Computed values

[r2SCAN] Nb2Co6B (Fm-3m, #225): unscreened Drude plasma energy = 2.42 eV, lowest plasmon excitation energy = 12.22 eV, total solar absorptance of an opaque surface = 39 %, visible light transmission (VLT) through a 10 nm film = 9 %, mean ε2 over 800–2500 nm (interband only, no Drude term) = 38
[r2SCAN] Y4Sn2N (I4/mmm, #139): unscreened Drude plasma energy = 2.31 eV, lowest principal unscreened plasma frequency = 2.13 eV, lowest plasmon excitation energy = 8.63 eV, total solar absorptance of an opaque surface = 57 %, visible light transmission (VLT) through a 10 nm film = 32 %, bandwidth of hyperbolic dispersion = 0.00 eV
[r2SCAN+rVV10] monoclinic tantalum trisulphide (P21/m, #11): unscreened Drude plasma energy = 2.08 eV, lowest principal unscreened plasma frequency = 0.23 eV, lowest plasmon excitation energy = 0.98 eV, interband absorption edge = 0.98 eV, spectral width of the transmission window above the plasmon = 0.01 eV, total solar absorptance of an opaque surface = 67 %
[r2SCAN] Ca2YMg3 (P4/mmm, #123): unscreened Drude plasma energy = 4.22 eV, lowest principal unscreened plasma frequency = 4.15 eV, lowest plasmon excitation energy = 10.34 eV, −ε′/ε″ (633 nm) = 0.53, total solar absorptance of an opaque surface = 37 %, visible light transmission (VLT) through a 10 nm film = 40 %